Compound & Space group & Case & Theory & Remark & Result \\
\hline
the aqueous equilibrium [TiO(OH)4]²⁻ + C9H7NO ⇌ [TiO(C9H6NO)(OH)3]²⁻ + H2O & - & ligand, in any protonation state: 8-hydroxyquinolinate & r2SCAN-D4/SMD//B3LYP-D4 with no outer waters & not checked against measurements, and ωB97M-V/SMD's mean absolute error on binding constants is 9.3 log units & logarithm of the equilibrium constant (log_10 K) at 25 °C 5.5 \\
low-cristobalite SiO$_{2}$(101) (single-silanol coverage: 4.9 nm⁻²) & - & loss peak (mostly the bend of OH bonded to Hf and Si) in the infrared difference spectrum (after less before, reacting groups only, field normal to the surface, 20 cm-1 line width) of the step O-HfBr3* + NH3 → O-HfBr2(NH2)* + HBr (earlier: HfBr4 binds at O-H and loses Br as HBr), 1.6 nm² supercell & r2SCAN+rVV10 & such values missed their lab check in r2SCAN+rVV10; the product may have lower forms & vibrational frequency in the harmonic approximation 1146 cm⁻¹ \\
the reaction Ru(Me-amd)2(CO)2* + H* → Ru(Me-amd)(CO)2* + HMe-amd* on Ru(0001) & - & HMe-amd: N,N'-dimethylacetamidine, Me-amd: N,N'-dimethylacetamidinate & r2SCAN+rVV10//rev-vdW-DF2 & this method puts whole depositions too far uphill; a ligand is bound by another atom than usual & Δ$_{r}$E for separately adsorbed species -0.21 eV \\
missing Si atom close to the HfSiO$_{4}$/Si(001) heterointerface & - & 1.8 Å inside the Si from Si/HfSiO$_{4}$ interface 1 (top (001) face of Si), site with 4 bonds to Si & TASK & one site in one model; a metastable level in HSE06; a nearby site is lower; a lower state of another sort isn't counted; the defect moves or rebonds away from this site; its rebonding leaves an atom further out short of a bond; not converged with the cell's size; the same calculation in HSE06 missed its lab check & Fermi energy relative to the Si VBM at which charge states -1 and -2 are equally stable 0.74 eV \\
a-InGaZnO$_{4}$ (low density, 5.53 g/cc) & - & hydroxyl's O at interstitial H (charge +1) & r2SCAN with a full core hole & such values missed their lab check; a learned potential made the glass; some sites aren't minima in HSE06; some sites include a lasting rearrangement of the glass & O K-edge XANES centroid energy (max. of 37 sites, range 528–548 eV, broadening 1 eV, calibrated to the expt. ZnO peak) 539.83 eV; O K-edge NEXAFS centroid variability between sites (1 SD, n = 37) 0.21 eV; O K-edge XAS centroid (528–548 eV, 1 eV broadening, calibrated to the measured ZnO peak), averaged over the 7 sites bonded to 1 Ga and 2 Zn 539.35 eV; centre of gravity of the oxygen K-edge absorption spectrum over 528–548 eV, with 1 eV broadening and calibration to the measured peak of ZnO, averaged across the 6 sites with 2 In as bonded neighbours 539.24 eV; O K-edge XAS centroid (528–548 eV, 1 eV broadening, calibrated to the measured ZnO peak), averaged over the 5 sites bonded to 2 In and 1 Zn 539.31 eV; centre of gravity of the oxygen K-edge absorption spectrum over 528–548 eV, with 1 eV broadening and calibration to the measured peak of ZnO, averaged across the 3 sites with 3 In as bonded neighbours 539.41 eV \\
4H-polytype SiC(0001) with every topmost Si atom bearing one OH & - & ordered monolayer of the silanetriol C11H26O3Si (O-H* + R-Si(OH)3 → O-Si(OH)2R* + H2O, R = undecyl), coverage 3.49 molecules nm⁻², 2 per surface cell & BEEF-vdW on rev-vdW-DF2 geometries & not checked against measurements; on the hexagonally stacked one of this polytype's two terraces; the silanes aren't cross-linked & ΔE$_{rxn}$ per molecule (vs uncoated surface + gas, negative if favourable) -0.75 eV \\
gas-phase formation of Rh(CH$_{3}$)(CO)$_{2}$ and Ga(CH$_{3}$)$_{2}$Cl from RhCl(CO)$_{2}$ and Ga(CH$_{3}$)$_{3}$ via ligand exchange & - & - & collision-limit rate theory on CCSD(T)//ωB97X-D3(BJ) & not checked against measurements; no saddle was found, and the real rate may be far lower; the pair may be trapped as a complex & upper bound on log10(k$_{∞}$/cm³ molecule⁻¹ s⁻¹) at 100 °C -9.6; upper bound on log10(k$_{∞}$/cm³ molecule⁻¹ s⁻¹) at 200 °C -9.6; upper bound on log10(k$_{∞}$/cm³ molecule⁻¹ s⁻¹) at 300 °C -9.5; upper bound on log10(k$_{∞}$/cm³ molecule⁻¹ s⁻¹) at 400 °C -9.5 \\
bixbyite In$_{2}$O$_{3}$ & - & hydrogen–oxygen complex (H$_\text{i}$–O$_\text{i}$), total spin moment of 1 μB in the +2 charge state and 0 μB in the +1 charge state, with a metastable structure in the +2 charge state & r2SCAN meta-GGA & the pair isn't bound at some charges; one charge would lose its carrier to a band; the host also self-traps holes; from an extrapolated curve; such barriers missed their lab check, and real ones can be far lower & E$_{b}$,p (classical, CC diagram, q = +1 before capture) 0.45 eV; ΔE$_{b}$ for h⁺ capture (Marcus), initial charge state +1 0.46 eV \\
sublimation 1/4 Zn4(C7H14NO2)4(Me)4(s) → ZnC8H17NO2(g) (C7H14NO2 has SMILES CC(C)N(C(=O)[O-])C(C)C) & - & P41 molecular crystal, primitive cell of 4 formula units & rev-vdW-DF2 & this method missed its lab check on differences between like compounds; this functional's sublimation energies depend on the pseudopotentials & ΔE$_{sub}$ (static, no vibrations) 127.2 kJ/mol; ΔH$_{subl}$ at 298 K (est., static energy less 2RT) 122.3 kJ/mol \\
Pca21 HfO$_{2}$ with S replacing 6.25% of the anions & - & Hf$_{32}$O$_{60}$S$_{4}$ cell at its equilibrium lattice parameters & DFT-LDA & not checked against measurements & mean optical dielectric constant 5.66 \\
α-Bi$_{2}$Te$_{3}$ & - & magnesium substitutional on bismuth (Mg$_\text{Bi}$), using elemental reference phases for the atomic chemical potentials & rev-vdW-DF2 with HSE06 band edges & not checked against measurements & formation energy with the Fermi level at midgap -0.95 eV; thermodynamically stable charge state at E$_{F}$ = E$_{VBM}$ + E$_{g}$/2 -1 e \\
N diffusion along the coincidence interface of Rh(111) with N-terminated WC-type TaN(0001) & - & 16:13 supercell match, relative rotation 13.9°, with the strain (1.5% and 1.5%) applied to TaN & DFT (PBEsol) & the same calculation in r2SCAN missed its lab check; an idealized interface & relative stability of substitutional N (energy above the lowest-energy N state there) 0.05 eV; ΔE(N_i) relative to the most stable N state there 0.00 eV \\
Ga atom inserted into amorphous La$_{2}$O$_{3}$ & - & q = +3 e, Fermi level in mid-gap, arithmetic mean over the global-minimum sites of the cells & r2SCAN meta-GGA & not checked against measurements; a learned potential made the glass; the glass settled further in some cells & solution energy relative to bulk Ga -1.46 eV; solution energy relative to a free Ga atom -4.30 eV \\
monoclinic ZrO2 & P21/c & vanadium (V, which isn't a vacancy) on Zr's site, charge -2, spin 3/2, about C1 symmetry, nucleus: V with 6 O at 2.05 to 2.30 Å, part of the defect and with the most spin & r2SCAN on HSE06 geometries & not checked against measurements & vanadium-51 quadrupolar coupling C$_{Q}$ 0.98 MHz \\
InP(110) (clean surface) & - & surface In atom (bonded to 3 P, and to O of the adsorbate; 0.5 Å below the adsorbate-free surface's top heavy atom) beside intact adsorbed iPrOH, adsorbate coverage of 0.68 per nm² & HSE06 ΔSCF on r2SCAN+rVV10 geometries & its lab check passed, but had no case like this; its calibration, in a metal, may not carry over & E$_{B}$(In 3d5/2) (adsorbate-free surface E$_{vac}$ = 0, calibrated to one experimental line) 449.31 eV \\
ordered Hf$_{0.5}$Zr$_{0.5}$O$_{2}$ & Pc, No. 7 & fluorine substitutional on oxygen (F$_\text{O}$), polar o-phase, alternating Hf/Zr (001) layers, q = -1, 3-coordinate O site, defect point group C1 & PBEsol at r2SCAN's lattice & - & average F–Zr bond length over 2 bonds to the defect F 2.238 angstrom \\
Mo(110), with half a layer of O in threefold hollows (2×1) & - & one impact of a neutral 35 eV Ar atom, incident along the normal, on a line that passes 0.97 Å from Mo 0.1 Å below the top and 1.70 Å from Mo at the top, slab at 0 K, at the moment of the greatest force on the projectile & r2SCAN+rVV10 on r2SCAN geometries & not checked against measurements; one trajectory, not a mean & potential energy with respect to the substrate at rest and the projectile at infinite separation 18.61 eV \\
pristine monoclinic HfO$_{2}$($\bar{1}$11) & - & surface Hf atom (bonded to 5 O, and to N of the adsorbate; 1.1 Å below the adsorbate-free surface's top heavy atom) beside the adsorbed product of the step Hf(NMe2)3* → Hf(NMe2)2* + NMe2* (earlier: Hf(NMe2)4 dissociates at its bond to NMe2), adsorbate coverage of 0.76 per nm² & r2SCAN ΔSCF on r2SCAN+rVV10 geometries & its lab check passed, but had no case like this; the product may have lower forms; less sure for a transition metal in a compound & ΔBE(Hf 4f7/2) vs. the substrate peak -0.03 eV; Hf 4f7/2 CLS in the initial-state approximation, relative to the substrate peak -0.04 eV; final-state (screening) contribution to the Hf 4f7/2 binding energy shift from the substrate line 0.01 eV \\
amorphous In-Ga oxide (In:Ga = 1:2) & - & O atom (bonded to 1 In and 2 Ga; 3.20 Å from the defect) at an O vacancy (charge 0; the missing O was bonded to 2 In and 1 Ga; nearest metals In at 1.8 Å, Ga at 1.8 Å, In at 2.5 Å, Ga at 3.6 Å and Ga at 3.6 Å) & r2SCAN meta-GGA & such values missed their lab check; a learned potential made the glass & ¹⁷O quadrupole coupling constant (C_Q) -4.11 MHz; quadrupole asymmetry parameter η 0.75 \\
clean wurtzite ZnO(10$\bar{1}$0) & - & C atom (in C5H7O2; bonded to O and 2 C; one of 2 alike) of reacted acetylacetone (enol) (split into C5H7O2 (on Zn) and H (on O)), adsorbate coverage of 0.75 per nm² & r2SCAN ΔSCF on r2SCAN+rVV10 geometries & not checked against measurements; other products may be lower; less sure, as electrons probably drifted into a level that the hole pulls down & C 1s core-level shift (CLS) vs. C bonded to O and 2 C in gas-phase Hacac (C–O 1.25 Å, C–C 1.43–1.50 Å) -0.87 eV; final-state (screening) part of the C 1s shift (relative to C bonded to O and 2 C in gaseous Hacac, C-O 1.25 Å, C-C 1.43 to 1.50 Å) -1.57 eV \\
gaseous Rh(NH2)Cl2 & - & - & ωB97M-V//ωB97X-D3(BJ) & - & multiplicity of the electronic ground state 3 \\
bare (010) surface of NiSi (space group Pnma, b < a and b < c) & - & C atom (bonded to H, 2 C and Zr; one of 5 alike) of intact adsorbed ZrCp(NMe2)3, adsorbate coverage of 0.44 per nm² & PBEsol ΔSCF on r2SCAN+rVV10 geometries & its lab check passed, but had no case like this; the thin slab distorts; the surface is metastable, as it has a lower form; partly dissociated, with a bond stretched by over 18%; a charge-transfer final state, so the main line may lie higher & E$_{B}$(C 1s) (E$_{F}$ = 0, calibrated to one experimental line) 284.90 eV \\
calcium-doped Hf$_{0.75}$Zr$_{0.25}$O$_{2}$ in the polar Pca2_1 phase, Ca on 3.12% of cation sites with compensating V_O on 1.56% of O sites & - & mechanically free, single Hf$_{23}$Zr$_{8}$CaO$_{63}$ SQS, monodomain, long axis as 1, polarization as 3, sign of P taken from the fluorite reference & DFT-LDA & not checked against measurements & C$_{44}$ 89 GPa; C$_{55}$ 91 GPa; C$_{66}$ 127 GPa \\
Ga vacancy with added 2 H near the interface of Si3N4 on the polar faces of Al0.25Ga0.75N & - & Al$_{0.25}$Ga$_{0.75}$N side of interface 1 with Si$_{3}$N$_{4}$ (Al$_{0.25}$Ga$_{0.75}$N(0001), metal polarity), distance 3.2 Å & r2SCAN meta-GGA & one site in one model; not checked against measurements & energy required to remove 2 H as free atoms, with the charge staying at 0 9.41 eV; energy required to remove 2 H as free atoms, with the charge staying at -1 9.53 eV; energy released on binding 2 free H atoms, E$_{F}$ at mid-gap of Al$_{0.25}$Ga$_{0.75}$N 9.52 eV; E$_{b}$(2 H), free-atom reference, positive if bound, E$_{F}$ at E$_{C}$(Al$_{0.25}$Ga$_{0.75}$N) 7.07 eV \\
bare cubic TaN(100), distorted & - & surface Ta atom (bonded to 5 N and H, and to C of the adsorbate; 0.6 Å below the adsorbate-free surface's top heavy atom) beside intact adsorbed GaEt3, coverage 0.65 per nm² & r2SCAN ΔSCF on r2SCAN+rVV10 geometries & its lab check passed, but had no case like this; the thin slab distorts; the surface is metastable, as it has a lower form; the slab is probably too thin, so it may be 0.4 eV off & ΔBE(Ta 4f7/2) vs. the substrate peak -0.05 eV; Ta 4f7/2 CLS in the initial-state approximation, relative to the substrate peak -0.18 eV; final-state (screening) contribution to the Ta 4f7/2 binding energy shift from the substrate line 0.13 eV \\
a-In–Ga–Zn–O with cation ratio In:Ga:Zn = 1:3:6 & - & O atom (bonded to 1 In, 1 Ga and 2 Zn at 1.86 to 2.17 Å), pristine, quenched model 6 & r2SCAN with semicore states & such values missed their lab check; a learned potential made the glass & ¹⁷O quadrupole coupling constant (C_Q) 1.43 MHz \\
RhAl & Pm-3m & Ta on Rh's site, rich limits set by the pure elements or spontaneous vacancies, ignoring other compounds & r2SCAN meta-GGA & not checked against measurements & Ta impurity formation energy in the Rh-rich limit, referenced to bulk Ta 3.34 eV; Ta impurity formation energy in the Al-rich limit, referenced to bulk Ta 1.56 eV \\
germanium dangling bond back-bonded to three germanium atoms near the interface of GeO$_{2}$ with Ge(001) & - & 1.5 Å into the Ge from interface 2, total charge 0, reaction: Ge• + HCl → Ge-Cl + H & HISS & one path at one site in one model; the released atom ends up bonded, not free; an end point may not be fully relaxed; not checked against measurements & final-state energy relative to the isolated neutral dangling bond and gas-phase HCl 1.40 eV \\
Si-I & - & gold–indium complex (Au$_\text{Si}$–In$_\text{Si}$), charge 0, spin 1, about C3v symmetry, nucleus: Si with 4 Si at 2.35 to 2.36 Å, 5.93 Å from the atom with the most spin, mean of 6 alike & PBEsol on HSE06 geometries & the ground state is unsure; the isotropic part lacks core polarization & ²⁹Si isotropic hyperfine coupling constant -7.61 MHz; axial component b of the ²⁹Si hyperfine tensor (A∥ = a + 2b) -1.88 MHz \\
GaAs(110) (clean surface) & - & C atom (bonded to 3 H and Pt; C-Pt 2.03 Å) of intact adsorbed Pt(MeCp)Me3, adsorbate coverage of 0.74 per nm² & r2SCAN on r2SCAN+rVV10 geometries & partly dissociated, with a bond stretched by over 18%; less sure, as electrons probably drifted into a level that the hole pulls down & Bader charge on core-ionised C, counting the hole's positive charge -1.03 e; ΔN$_{Bader}$ of the adsorbate (core-hole state minus ground state, overestimates charge transfer) 0.28 \\
zinc blende CdTe & - & tellurium vacancy (V$_\text{Te}$), charge-state-specific ground-state geometry & DD-r2SCAN & not checked against measurements & relaxation volume in charge state +2 with the Fermi level at the valence band maximum 36.8 Å^3; relaxation volume for q = +2, E$_{F}$ at the CBM 63.6 Å^3; slope of defect formation energy vs. (001) biaxial tensile strain, charge state +2, Fermi level at VBM -64 meV/%; strain coefficient of the formation energy for uniaxial stress along [110], tension positive, charge state q = +2, E$_{F}$ = VBM -32 meV/% \\
Cu & Fm$\bar{3}$m, No. 225 & randomly placed Zr atoms on Cu sites, N$_{defects}$/N$_{sites}$ = 12.0/100 & DFT (PBEsol) & - & g(E$_{F}$), electronic density of states per atom at the Fermi level 0.45 states/(eV atom) \\